[revPBE] MoMnP2 [P-3m1] (remark: doubtful: it includes the strain energy of another functional's geometry): ΔHf = -0.53 eV per atom
[PET-OMat-S (machine-learned potential)] GeSi3O8 [Immm], +2.25% shear strain between [010] and [100]: strain-induced change in total energy = 2.890 meV per atom, σ_shear = 4.846 GPa
[GFN1-xTB (tight binding)] ordered In0.5Ga0.5P0.5As0.5 [P-4m2, tetragonal], biaxially strained by -2.4% in the (110) plane: average volume per atom = 24.0 A^3/atom
[WC] Mn6GaSnC2 [P4/mmm, tetragonal]: DOS near EF (about ±0.2 eV) = 0.756 states/eV per atom, spin polarisation near the Fermi level = -42.01 %, largest atomic spin magnetic moment = 1.156 μ_B
[r2SCAN] rhodochrosite (MnCO3) [R-3c, rhombohedral], +1% uniaxial deformation along [11-20]: largest atomic spin magnetic moment = 4.553 μ_B; vs measured: unstrained MnCO3 (calcite, R-3c): ordered moment = 5 μB (for Mn)
[PBEsol] MnFePtNi5 [Immm, orthorhombic], +2% uniaxial deformation along [001]: net magnetization = 1.20 μB per atom
[PBEsol] ordered Mg0.5Zn0.5O [P3m1, trigonal], P3m1 ordered phase, 33% dissimilar pairs: ρ_calc = 4.259 g/cm3, mean NN distance = 1.973 Å, a = 3.265 Å, unit-cell edge length c = 15.42 Å
[PBEsol] Mg2ZnO3 [C2/m], -3% biaxial strain in the (001) plane, other dimensions held: mean NN distance = 2.048 Å, smallest first-neighbour distance of magnesium = 2.042 Å, maximum first-shell Mg–neighbour separation r_max = 2.092 Å
[PET-OMat-S (machine-learned potential)] CdMnSe2 [Pm, monoclinic], ε_biax = +3% in the (100) plane, all other strains zero: strain-induced change in total energy = 15.60 meV per atom, half-trace of the in-plane stress tensor (compression negative) = 2.834 GPa
[PET-MAD-S 1.6 (machine-learned potential)] Hg5STe4 [I4/mmm] (remark: without LO-TO splitting): maximum zone-center phonon frequency (no LO-TO splitting) = 187 1/cm
[PBE] MgAl2N2 [R-3m]: me* = 0.32 m₀
[PET-OMAD-S (machine-learned potential)] AsGa2AlSb4 [P-4m2]: average volume per atom = 29.9 A^3/atom
[PBEsol] Sn3Pb3Si2 [Pmm2, orthorhombic]: DOS near EF (about ±0.2 eV) = 0.189 states/eV per atom
[WC] Ru2PtAgAl [I4mm], +4.5% uniaxial strain along [110], other dimensions held (remark: doubtful): strain-induced change in total energy = 27.25 meV per atom
[MACE-MPA-0 (machine-learned potential)] CuIn2GeO6 [P-6m2, hexagonal]: C44 = 71.25 GPa
[r2SCAN+rVV10] HgZnCl4, sheet, +3% uniaxial strain in its plane, at right angles to a shortest lattice vector: EA = 4.96 eV
[PBE+U] CsNiHfF7 [Cmcm]: a = 6.536 Å, unit-cell edge length b = 11.63 Å, unit-cell edge length c = 8.160 Å
[r2SCAN] GeSi2O6 [C2]: computed smallest valence-to-conduction band gap at the same k-point = 5.404 eV
[PBEsol] K2SrC2O6 [R-3m, rhombohedral]: ρ_calc = 2.921 g/cm3, mean NN distance = 1.685 Å, a = 5.442 Å, unit-cell edge length c = 19.00 Å, mean distance between the strontium site and the 6 closest atoms = 2.453 Å
[PBEsol] Al2AsSb [P-4m2]: ΔHf = -0.25 eV per atom
[PET-OMat-S (machine-learned potential)] PbGeI4 [C2/m, monoclinic]: average volume per atom = 39.4 A^3/atom
[PBE] In6GaSb7 [R3m], -1.6% biaxial strain in the (0001) plane: out-of-plane strain normal to (0001) = 0.906 %
[LDA] ordered Zr1.5Ti1.5C2 [P3m1, trigonal] (remark: doubtful: it includes the strain energy of another functional's geometry): ΔHf = -0.75 eV per atom
[PBE] Sc2Fe3CrSi4 [Pma2, orthorhombic]: average volume per atom = 13.3 A^3/atom